Simulation summary

[r²SCAN molecular dynamics] α-quartz SiO2(10-10) with 7.6 vicinal silanols per nm², recoil ejection of Si(OH) from the surface, single trajectory, 26.13 eV kick to the whole Si(OH) group along the outward normal (3 Si-O surface bonds, Si 1.35 Å below the topmost atom), 1.31 nm² cell at 0 K, fragment taken as the kicked atoms with the ligands they carried, less any lost on the way: magnetic moment within the departing fragment's atomic spheres (at 5.13 fs) = 0.00 μB, magnetic moment within the departing fragment's atomic spheres (at 10.42 fs) = 0.00 μB, magnetic moment within the departing fragment's atomic spheres (at 17.06 fs) = 0.23 μB, magnetic moment within the departing fragment's atomic spheres (at 23.34 fs) = 0.33 μB, magnetic moment within the departing fragment's atomic spheres (at 32.02 fs) = 0.36 μB, magnetic moment within the departing fragment's atomic spheres (at 42.38 fs) = 0.38 μB
[PBEsol ΔSCF on r²SCAN+rVV10 geometries] hydroxylated β-Ga2O3(010), with 5.8 terminal OH and 5.8 bridging OH per nm², Al atom (in AlCl2; bonded to 2 Cl, and to 3 O of the surface) of the adsorbed product of the step O-H* + AlCl3 → O-AlCl2* + HCl, coverage 0.73 per nm² (remark: its lab check passed, but had no case like this; its calibration, in a metal, may not carry over; the product may have lower forms): core-level Al 2p3/2 binding energy (from the vacuum level of the adsorbate-free surface, calibrated to one measured line) = 79.54 eV
[HSE06] ZrSiO4 [I41/amd], Al on Si's site next to F on O's site, charge -1, spin 1/2, about Cs symmetry, nucleus: Al with 3 O at 1.70 to 1.71 Å and 1 F at 1.74 Å, part of the defect, 3.86 Å from the atom with the most spin: net spin on the atom (in its Voronoi cell) = 0.001 electrons
[HSE06-D3(BJ)//r²SCAN+rVV10] GaN(0001) with three Cl for every four top Ga atoms, ligand transfer Cl* + Al(CH3)3 → CH3* + AlCl(CH3)2, which hands CH3 to a top Ga atom (originally bonded to 3 N and 2 Cl), 1.05 nm² slab cell (remark: not checked against measurements; other bonds change too; the polar slab has an unscreened field): reaction energy (from the separated reactants to the separated products) = -0.57 eV, desorption energy of the gaseous product = 0.60 eV